Simulation summary

FOSc (space group Pnma), S-for-O substitution, site fraction 1/16
functional: MACE-MPA-0+D3(BJ) (machine-learned potential)
substitution energy: 4.9 eV

FeCo2NiSe6 (space group R3), Mg substituting for Co (site 2 of 2), 1 in 6
functional: SevenNet-0 (machine-learned potential)
substitution energy: -1.0 eV

Al3Cu (space group I4/mmm), Ga-for-Al substitution (site 1 of 2), site fraction 1/24
functional: PET-OMat-S (machine-learned potential)
substitution energy: 0.1 eV

In2Pt3 (space group P63/mmc), Ru-for-In substitution (site 3 of 3), site fraction 1/16
functional: DFT-PBEsol
substitution energy: 3.0 eV